First-principles data

Bi₂ZnTiO₆ (bismuth zinc titanate) in P4mm was studied in HSE06+D3, where its calculated electronic band gap equals 2.60 eV.

NaSrRe3O12 in P63/m was studied in HSE06, where its calculated electronic band gap equals 6.00 eV.

CdSe in Fm-3m was studied in r²SCAN+rVV10, where its calculated electronic band gap equals 0.00 eV. When CdSe (P63mc) is measured, the band gap is 1.7 eV (300 K).

Within HSE06, CaGeF₆ in Pna2₁ is found to have a calculated electronic band gap of 8.75 eV.